compound, symmetry, case, theory, remark, result
ordered MoS0.5SeTe0.5, P3m1, "F_i^0, 24-atom host supercell", DFT-PBEsol, -, calculated electronic gap between occupied and empty levels 0.000 eV
ordered Sn0.125Si0.375Ge0.5, Amm2, "Al_Sn, -2% (001) epitaxial strain, dopant fraction 1/4", DFT-PBE, -, calculated electronic gap between occupied and empty levels 0.000 eV
LiSbTe2, P-3m1, "Sb_i^0, 36-atom host supercell", rev-vdW-DF2, -, calculated electronic gap between occupied and empty levels 0.000 eV
Ga3As2Sb, P3m1, "C_As (site 2 of 2), 12.5% C doping", DFT-PBE, -, calculated electronic gap between occupied and empty levels 0.000 eV
MoSSe, P-6m2, "V_Mo^0 (next to 6 S), 24-atom host supercell", rev-vdW-DF2, "doubtful: the moment doesn't fit the electron count, so bands are partly filled on this k-mesh", calculated electronic gap between occupied and empty levels 0.000 eV
Ge6S3Se2Te, P3m1, "O_i^0, 36-atom host supercell", DFT-PBE, -, calculated electronic gap between occupied and empty levels 0.000 eV
Cd3Zn3S2Te4, P3m1, "S_i^0, 36-atom host supercell", DFT-PBEsol, -, calculated electronic gap between occupied and empty levels 0.035 eV
InGa2As2Sb, Cm, "Zn_Ga, (001) biaxial strain ε_∥ = -1% (ordered-cell indexing), 1 of 10 sublattice sites", DFT (r2SCAN), -, calculated electronic gap between occupied and empty levels 0.000 eV
ordered In0.75Ga0.25P0.125As0.875, Pm, "Se_As (site 2 of 7), 1 of 14 replaced", DFT (r2SCAN), -, calculated electronic gap between occupied and empty levels 0.000 eV
Zn2GeO4, I-42d, "neutral Ge vacancy, 28-atom cell", HSE06@PBE, -, calculated electronic gap between occupied and empty levels 1.915 eV; M_tot per cell 4 μB; largest local magnetic moment (spin contribution) 0.461 μB
ordered W0.5Mo0.5O3, P4mm, "(001) biaxial strain, ε_∥ = -1.6%", DFT-PBEsol, -, calculated electronic gap between occupied and empty levels 0.140 eV
In3Ga4As3Sb4, Cm, -, DFT (r2SCAN), -, calculated electronic gap between occupied and empty levels 0.000 eV
InAlAsBi, Pmm2, "neutral Bi-on-Al antisite, 32-atom cell", SCAN, -, calculated electronic gap between occupied and empty levels 0.042 eV
nadorite (PbSbO2Cl), -, "In_Pb, 1 of 6 replaced", hybrid DFT (HSE06), -, calculated electronic gap between occupied and empty levels 1.424 eV; M_tot per cell 1 μB; largest local magnetic moment (spin contribution) 0.202 μB
Sn3GeSi8, Cm, -, DFT-PBE, -, calculated electronic gap between occupied and empty levels 0.055 eV
Si3Ge2Sn, Imm2, "V_Ge^0 (next to 4 Si), 30-atom host supercell", DFT-PBE, -, calculated electronic gap between occupied and empty levels 0.000 eV
Sr2CrO4Cl, Pbcm, -, hybrid DFT (HSE06), -, calculated electronic gap between occupied and empty levels 2.373 eV; largest local magnetic moment (spin contribution) 0.771 μB
GeSSe, -, sheet, PW91, -, calculated electronic gap between occupied and empty levels 0.117 eV
Sb3As, R-3m, "(0001) biaxial strain, ε_∥ = +1.5%", DFT-PBE, -, calculated electronic gap between occupied and empty levels 0.000 eV
ordered CaInSb0.25As0.75, R3m, "Si_Sb, 1 of 4 replaced", DFT-PBEsol, -, calculated electronic gap between occupied and empty levels 0.000 eV
ordered Mg0.25Hg0.5Zn0.25S, Pmm2, "As_S (next to 4 Hg), 25% As doping", DFT-PBEsol, -, calculated electronic gap between occupied and empty levels 0.000 eV
YScIn2N4, Pmmm, "neutral N interstitial, 32-atom cell", WC, -, calculated electronic gap between occupied and empty levels 0.000 eV
β′-MoO3, -, "H_i^0, 32-atom host supercell", DFT (LDA), -, calculated electronic gap between occupied and empty levels 0.000 eV
ordered GaSe0.75S0.25, P3m1, "V_S^0, 32-atom host supercell", hybrid DFT (HSE06), -, calculated electronic gap between occupied and empty levels 0.815 eV
ordered Ga0.5Al0.5P0.625As0.375, Cm, "Sn_P (site 2 of 5), 1 of 10 replaced", r²SCAN0, -, calculated electronic gap between occupied and empty levels 0.000 eV
Ge18Si23P, Cm, -, DFT-PBE, -, calculated electronic gap between occupied and empty levels 0.000 eV
ordered WSe1.25Te0.75, P3m1, "Te_i^0, 36-atom host supercell", PBE+D3(BJ), "doubtful: the cells may differ in a second way, such as a distortion that only some of them made, so their differences needn't come from the stated change", calculated electronic gap between occupied and empty levels 0.000 eV
ordered In0.75Ga0.25Te0.25Se0.75, P3m1, "Si_Ga, 1 of 4 replaced", r²SCAN+rVV10, -, calculated electronic gap between occupied and empty levels 0.000 eV
WMoS2Se2, P3m1, "Nb substituting for W, 1 in 4", rev-vdW-DF2, -, calculated electronic gap between occupied and empty levels 0.000 eV
In3Ga2PAs4, Cm, -, PBE+D3, -, calculated electronic gap between occupied and empty levels 0.000 eV
B3Al4NAs6, Cm, "In_B (site 1 of 3), 1 of 9 replaced", DFT-PBEsol, -, calculated electronic gap between occupied and empty levels 0.000 eV
CoSb3 skutterudite, -, "Ni_Co, 25% Ni doping", HSEsol, -, calculated electronic gap between occupied and empty levels 0.000 eV